DFT results

Sn2S3Se [C2/m, monoclinic] by PET-OMAD-S+D3(BJ) (machine-learned potential) => formation energy -0.53 eV per atom
CuInP2Se6 [P-31c, trigonal] by PET-OMat-S+D3(BJ) (machine-learned potential) => formation energy -0.19 eV per atom
Cr2C [P-3m1, trigonal] by PBE (remark: doubtful: it includes the strain energy of another functional's geometry) => formation energy -0.05 eV per atom
1T-TiSe2 by r2SCAN+D3(BJ) => formation energy -1.31 eV per atom
LiKF2 [I-42d, tetragonal] by PBE => formation energy -2.80 eV per atom
Co3NiPtCu3Al8 [Pmm2, orthorhombic] by LDA (remark: doubtful: it includes the strain energy of another functional's geometry) => formation energy -0.52 eV per atom
Ga4ScAlN6 [Cm, monoclinic] by MACE-MPA-0 (machine-learned potential) => formation energy -0.85 eV per atom
YTh3N4 [Pm-3m, cubic] by PBEsol => formation energy -1.71 eV per atom
Fe3CoNi2 [Pmmm, orthorhombic] by PET-OMat-S (machine-learned potential) => formation energy -0.02 eV per atom
CdZn2O3 [Cm, monoclinic] by PBE => formation energy -1.25 eV per atom
Li9PN2 [R-3m, rhombohedral] by LDA (remark: doubtful: it includes the strain energy of another functional's geometry) => formation energy -0.53 eV per atom
SnGeSb4Te4Se4, 2D sheet by PBEsol => formation energy -0.17 eV per atom
In2Al2SeS5 [C2, monoclinic] by PET-MAD-S 1.6 (machine-learned potential) => formation energy -0.92 eV per atom
HfPt3Se4Te4 [P3m1] by LDA (remark: doubtful: it includes the strain energy of another functional's geometry) => formation energy -0.47 eV per atom
CsKRb2Zr2F12 [P3m1, trigonal] by vdW-DF => formation energy -3.71 eV per atom
wurtzite MgO [P63mc] by PBEsol => formation energy -2.67 eV per atom; vs measured: MgO (Fm-3m): formation enthalpy -601.6 kJ/mol (298 K, microcrystal)
Hf4Zr2C3N3 [C2/m] by PBE (remark: doubtful: it includes the strain energy of another functional's geometry) => formation energy -1.21 eV per atom
Re3S4Cl [P-1, triclinic] by PET-MAD-S 1.6+D3(BJ) (machine-learned potential) => formation energy -0.77 eV per atom
wurtzite ZnTe [P63mc] by PET-MAD-S 1.6 (machine-learned potential) => formation energy -0.59 eV per atom; vs measured: ZnTe (zincblende, F-43m): formation enthalpy -119.2 kJ/mol, or -0.6177 eV/atom (298 K)
Zn5S3Se2 [Cm] by PET-OMat-S (machine-learned potential) => formation energy -0.77 eV per atom
C49 ZrSi2 by LDA (remark: doubtful: it includes the strain energy of another functional's geometry) => formation energy -0.73 eV per atom; vs measured: formation enthalpy -159 kJ/mol (C49, 298 K)
In4Ga4Se5S3, 2D sheet by PBE => formation energy -0.56 eV per atom
MoCrS2Se2 [P3m1, trigonal] by PBE+D3(BJ) => formation energy -0.72 eV per atom
HfNbS4 [P2/m, monoclinic], 2D sheet, 1 layer by MACE-MPA-0 (machine-learned potential) (remark: doubtful: it includes the strain energy of another functional's geometry) => formation energy -1.25 eV per atom